zinc-blende InAs (F-43m), Bi on As's site by r²SCAN+rVV10 with HSE06 band edges (remark: this method missed its lab check) => only stable charge state 0.00 e
OH-terminated amorphous HfO2 (6.7 OH nm⁻²), HfCl4 adsorbed on a full inhibitor layer of aniline (bound by aniline + OH* → C6H6N* + H2O; 4.2 per nm²), 1.19 nm² cell by transition-state theory on ωB97M-V//r²SCAN+rVV10 (remark: not checked against measurements; one patch of a glass that a learned potential made; with estimated vibrations) => Arrhenius desorption activation energy of the intact molecule at 250 °C 0.72 eV, log10(k_des/s⁻¹) for molecular desorption at 150 °C 10.5, log10(k_des/s⁻¹) for molecular desorption at 250 °C 12.1
Al3Sc (Pm-3m), Ru diffusing by the vacancy mechanism, on Al's site, paired with a vacancy of Al, rich limits set by the pure elements or spontaneous vacancies, ignoring other compounds by r2SCAN meta-GGA (remark: this method missed its lab check; diffusion in real samples may be far faster) => activation energy of diffusion with equilibrium vacancies, Al-rich 3.56 eV, activation energy of diffusion with equilibrium vacancies, Sc-rich 2.91 eV
Si self-diffusion along the Σ5 (310)[001] symmetric tilt grain boundary in diamond-cubic Si, charge 0 by GGA-PBEsol (remark: not checked against measurements; not relaxed in its magnetic state; a lower path may exist) => Si vacancy migration energy along [001] 1.71 eV
F_O in a-In2O3, at an O site originally bonded to In at 2.15 Å, In at 2.17 Å, In at 2.20 Å, In at 2.33 Å by r2SCAN meta-GGA (remark: a learned potential made the glass; not checked against measurements; one site in one model) => V_O filling energy per ½F2 (charge 0 vacant, +1 occupied, εF at the CBM, negative if energy is released) -4.99 eV, V_O filling energy per ½F2 (charge +2 vacant, +1 occupied, εF at the CBM, negative if energy is released) -4.27 eV
solid CaF2 (Fm-3m), etch reaction CaF2(s) + HBr(g) → CaFBr(g) + HF(g) by HSE06-D3(BJ)//r²SCAN+rVV10 (remark: only r2SCAN+rVV10 has a lab check's verdict) => energy change of the overall reaction per etched atom 4.11 eV
amorphous Si3N4 with 4.3 NH2 and 4.3 NH per nm², triethylaluminium adsorbed, 1.16 nm² cell, gas at 10 Pa by transition-state theory on rev-vdW-DF2//r²SCAN+rVV10 (remark: not checked against measurements; one patch of a glass that a learned potential made; the slab has a lower form) => base-10 logarithm of the equilibrium fractional coverage of the intact adsorbate at 250 °C, without reactions -0.7
AuAl (P21/m), r2SCAN structure, axes b < a < c by HSE06 + Boltzmann transport with a constant mean free path (remark: not checked against measurements) => three-axis average of the transverse orbital MR at a field-mean free path product of 100 T nm 2.0 %, three-axis average of the transverse orbital MR at a field-mean free path product of 1000 T nm 44 %, orbital LMR at B × MFP = 100 T nm (mean of three axes) 0.70 %, orbital LMR at B × MFP = 1000 T nm (mean of three axes) 15 %